Calculated properties

Zn<sub>3</sub>SeTe<sub>2</sub> (space group P3m1, #156) was studied in HSE06@PBE, where its calculated band gap equals 1.41 eV.
Within PBEsol, the (100) surface of AlBP2 (space group C2/m) (17.7 Å film) is found to have a calculated band gap of 0.00 eV.
The (010) surface of Ag2PdO2 (space group Immm) (6.8 Å film) was studied in PBEsol (remark: doubtful: it includes the strain energy of another functional's geometry), where its surface energy equals 1.05 J/m².
Within LDA, Cs<sub>2</sub>LiGaHF<sub>5</sub> (space group Cm, #8) is found to have a formation energy of -2.60 eV per atom.